Calculated properties

Task: estimate the rev-vdW-DF2 result for Si(ads) on Mo(321) predosed with Si to 5.4 atoms per nm² (slab cell with a surface area of 1.11 nm²).
Answer: net Bader charge of the adsorbate -0.23 e, ΔΦ_ads 0.08 eV and upper end of the adsorbate's harmonic vibrational spectrum 268 cm⁻¹

Task: estimate the rev-vdW-DF2 result for SiCl3 adsorbed on Ni-terminated δ-Ni2Si(100) (axes b < a < c) precovered with 5.7 SiCl per nm² (1.05 nm² cell) (remark: the layer rearranges into a higher form than its reference, and a lower one may exist).
Answer: net Bader charge of the adsorbate -0.13 e, ΔΦ_ads 0.14 eV and upper end of the adsorbate's harmonic vibrational spectrum 497 cm⁻¹